Computed values

| crystal | case | method | remark | HOMO offset relative to the polar Pca2_1 film, with levels aligned at the anions [eV] | CBM relative to the polar Pca21 film's CBM, anion-aligned [eV] |
|---|---|---|---|---|---|
| tetragonal (P42/nmc) Hf₀.₅Zr₀.₅O₂:Sr with Sr at a cation-site fraction of 3.12% and compensating V_O at an O-site fraction of 1.56% | coherent with the (111) plane of the polar phase at -3% biaxial strain, in its own most stable orientation, one SQS supercell (Zr₁₆Hf₁₅SrO₆₃) | HSE06 on r2SCAN+rVV10 geometries | not checked against measurements; the tetragonal cell is distorted, and is tetragonal only on average | 0.00 | 0.18 |
| Pca2₁ HfO₂ with 6.25% Gd on cation sites, compensated by vacancies on 1.56% of O sites | coherent with the (001) plane of the polar phase at -2% biaxial strain, in its own most stable orientation, one SQS supercell (Hf₃₀Gd₂O₆₃) | HSE06 on r2SCAN+rVV10 geometries | not checked against measurements; 4f levels left out | -0.08 | -0.03 |